Simulation summary

Compound  Symmetry  Functional  n∞  High-frequency dielectric constant  Real part of the complex refractive index at 589 nm  Long-wavelength birefringence  Birefringence value (Δn) at λ = 589 nm  Abbe no.
monoclinic ZnBrF  P2₁/c, No. 14  r²SCAN+rVV10 shifted to the HSE06 gap  1.66  2.75  1.68  0.145  0.157  37